DFT results

tetragonal Ta2Ni(110)/orthorhombic SrCaSn(001) / r2SCAN+rVV10 with HSE06 band edges (remark: this method failed a lab check: a barrier's change between two metals on one substrate) / Schottky barrier to the conduction band 0.370 eV / Schottky barrier to the valence band 0.249 eV
Mg1 Rh2 W1 (space group Fm-3m) / r2SCAN / ΔEf -0.14 eV per atom
orthorhombic VB(010)/trigonal BaMg2As2(0001), lattice match 2 / r2SCAN+rVV10 with HSE06 band edges (remark: this method failed a lab check: a barrier's change between two metals on one substrate) / Schottky barrier to the conduction band 0.299 eV / Schottky barrier to the valence band 1.27 eV
cubic CoSi2(110) on top of monoclinic As2Te3(001) / r2SCAN+rVV10 / minimum interfacial distance 2.24 Å / interfacial dipole energy 0.543 eV
Pnma LaYO3(100) on Ia-3 Lu2O3(110) / r2SCAN+rVV10 / work of separation (WoS) 1.58 J/m² / minimum interfacial distance 2.05 Å / interfacial dipole energy 0.636 eV
4H SiC(11-20) on top of orthorhombic GeAsSe(001) / r2SCAN+rVV10 / work of separation (WoS) 1.01 J/m² / minimum interfacial distance 2.06 Å / interfacial dipole energy 0.625 eV
monoclinic TaSe3(001)/orthorhombic SrCaSn(100) / r2SCAN+rVV10 with HSE06 band edges (remark: this method failed a lab check: a barrier's change between two metals on one substrate) / Schottky barrier to the conduction band 0.486 eV / Schottky barrier to the valence band 0.133 eV
junction between Si0.53125Ge0.40625Sn0.0625 and Si1−xGex (x = 0.75) (substrate: Ge(110)) / HSE06 with spin–orbit coupling / CBO (second layer − the first layer) 0.0921 eV / VBO (first layer − the second layer) -0.143 eV / theoretical band gap of the first layer 0.901 eV / theoretical band gap of the second layer 0.850 eV